Computed values

Formula & Symmetry & System & Theory & Formation energy from the elements [eV per atom] \\
\hline
Cu$_8$PdB$_8$C$_{31}$N$_{32}$ & P1, triclinic & - & r²SCAN & 0.26 \\
Ca$_3$AlAs$_3$ & Pnma, orthorhombic & - & r²SCAN & -1.27 \\
Ta12MoO33 & C2 & - & HSE06 & -2.87 \\
KInTe$_2$ & I4/mcm, tetragonal & - & r²SCAN & -0.90 \\
Na$_2$CuAl$_2$ & R$\bar{3}$m, rhombohedral & - & r²SCAN & -0.01 \\
CsSmZnTe3 & Cmcm & - & HSE06+D3 & -1.29 \\
VIn$_{17}$Al$_{18}$P$_{36}$ & Pm, monoclinic & - & GGA-PBEsol & -0.37 \\
dihafnium nitride & Pnnm, orthorhombic & no spin & r2SCAN+rVV10 & -1.41 \\
CrSi2-type tantalum digermanide & - & - & r²SCAN & -0.20 \\
Cu$_3$FeS$_4$ & I$\bar{4}$2m, tetragonal & - & HSE06 & -0.34 \\
Os$_2$Al$_3$ & I4/mmm, tetragonal & - & r²SCAN & -0.56 \\
BiInTe2 & R-3m & - & r2SCAN+rVV10 & -0.29 \\
MgPt$_5$Sb & P4/mmm, tetragonal & - & r²SCAN & -0.54 \\
BiTa$_3$O$_9$ & P2$_1$/m, monoclinic & - & r2SCAN+rVV10 & -2.82 \\
RhAlGe & P2$_1$/m, monoclinic & - & r²SCAN & -0.48 \\
Ruddlesden–Popper SRO327 & I4/mmm, tetragonal & - & r²SCAN & -2.23 \\
Ni$_5$Pt$_4$ & I4/mmm, tetragonal & - & r²SCAN & -0.10 \\
Ti$_6$Zn$_7$ & R$\bar{3}$m, rhombohedral & - & r²SCAN & -0.25 \\
TlPm$_4$Te$_3$ & Cmmm, orthorhombic & - & r2SCAN+rVV10 & -1.43 \\
BaCu$_2$V$_2$O$_8$ & I$\bar{4}$2d, tetragonal & - & r2SCAN+U & -2.15 \\
La3Ge5 & Fdd2 & - & r²SCAN & -0.85 \\
ScGa$_2$ & P6/mmm, hexagonal & - & r²SCAN & -0.61 \\
ordered GaSb$_{0.5}$P$_{0.5}$ & I$\bar{4}$2d, tetragonal & - & r2SCAN+rVV10 & -0.33 \\
Ca$_8$Ge$_7$AsO$_{24}$ & P$\bar{1}$, triclinic & - & r2SCANh & -2.40 \\